Calculated properties

When In2CS (P-4m2) is calculated with HISS, the me* is 0.27 m0.

Measurements on Si3N4 (amorphous) find an electron mass of 0.5 m_e (film, approximate value). When beta-silicon nitride is calculated with r2SCAN+rVV10, the me* is 0.49 m0.

We ran LAK on sodium antimonate (NaSbO3) (#63) and found that its me* is 0.42 m0.

We ran r2SCAN+D3(BJ) on Zr2SnS6 (P-3m1) (-1.2% biaxial strain in the (0001) plane) and found that its me* is 0.55 m0.

We ran LDA+U on cesium potassium manganese oxide (CsK2MnO4) (#121) and found that its me* is 2.14 m0.

When SrCdH4F8 (#22) is calculated with DFT-r2SCAN, the me* is 0.62 m0.

We ran DFT-PBEsol on BeAs2 (C2/c) (-0.8% biaxial strain in the (001) plane) (remark: doubtful: the gap is so narrow that the bands may be inverted) and found that its me* is 0.38 m0.

We ran rVV10 on C8H4N2 (#14) and found that its me* is 2.38 m0.

When ordered Rb1.5Na0.5AgBi (#6) is calculated with optB88-vdW, the me* is 0.15 m0.

We ran DFT-r2SCAN on CdI2-type silicon disulfide (#164) (pressure: 4 GPa) and found that its me* is 0.35 m0.

When Mg5HgS4Se2 (#156) (biaxially strained by -3% in the (11-20) plane) is calculated with LAK, the me* is 0.28 m0.

When indium zirconium bromide (In2ZrBr6) (#148) is calculated with r2SCAN+rVV10 (remark: doubtful: the result may have an error that comes from the set-up or the analysis), the me* is 1.80 m0.

We ran DFT-PBEsol on ordered Pb2ZnSe2.5Te0.5 (#156) and found that its me* is 0.55 m0.

We ran DFT-r2SCAN on potassium vanadium bromide (KVBr6) (#216) (remark: doubtful) and found that its me* is 1.34 m0.

When In4Ga2Se5S (#156) (pressure: 8 GPa) is calculated with rev-vdW-DF2 (remark: doubtful), the me* is 0.09 m0.

We ran DFT-r2SCAN on ordered Ga0.75Al0.25P0.5Sb0.25As0.25 (#1) (pressure: 1 GPa) and found that its me* is 0.15 m0.

We ran r2SCAN+D4 on C2N2Se3 (#62) (pressure: 3 GPa) and found that its me* is 0.61 m0.

We ran DFT-PBEsol on MgBeSi2As4 (#82) (biaxially strained by -3% in the (001) plane) and found that its me* is 0.32 m0.

When BeSnPSb (#9) is calculated with DFT-r2SCAN, the me* is 0.30 m0.

When ordered Mg0.75Hg0.25Te0.25Se0.75 (#46) is calculated with DFT-PBEsol, the me* is 0.13 m0.

We ran MS-PBEl on InB4N5 (#82) and found that its me* is 0.61 m0.

We ran SCAN on silver aluminium selenide (AgAlSe2) (#156) and found that its me* is 0.13 m0.

When InGeS3 (#12) (pressure: 1 GPa) is calculated with rev-vdW-DF2, the me* is 0.29 m0.

When strontium copper oxide (SrCu2O2) (#141) (+3% equibiaxial strain in (100), other strain components zero) is calculated with DFT-r2SCAN, the me* is 1.24 m0.